First-principles data

N12 predicts that Bi substituting for Cd in Mg2CdZnS4 (space group I-42m) (1 in 4) (remark: doubtful) has a net spin magnetic moment per cell of 0.183 μ_B and a maximum spin magnetic moment on a single atom of 0.052 μ_B.
mBEEF predicts that a neutral Mn vacancy in Cs3MnH5 (space group I4/mcm) (36-atom cell) has a net spin magnetic moment per cell of 13 μ_B and a maximum spin magnetic moment on a single atom of 4.333 μ_B.
r²SCAN predicts that B substituting for C in Mn3SnC (space group Pm-3m) (1 in 7) (remark: doubtful) has a substitution energy of -0.3 eV.
HSEsol gives Pt2RuSc3 (space group P4/mmm) a calculated band gap of 0.0 eV.
PET-OMat-S (machine-learned potential) predicts that Nb2Ta2TiC4 (space group Cm) has a volume of 12 Å3/atom.
HSE06 gives a neutral Ge-on-Sn antisite defect (Ge_Sn) in SnGe5Si2 (space group Pm) (cell size N_atoms = 32) a calculated largest spacing between adjacent energy levels near the Fermi level of 0.363 eV and a calculated highest occupied to lowest unoccupied eigenvalue gap of 0.363 eV.
HSE06 predicts that SnPO3F (space group P2_1/c) (remark: doubtful: it includes the strain energy of another functional's geometry) has a ΔHf of -2.1 eV atom⁻¹.
Experiment gives ZnSe (F-43m) a = 5.667 Å (zinc blende, 300 K). r²SCAN predicts that ZnSe has a unit-cell parameter a of 5.666 Å.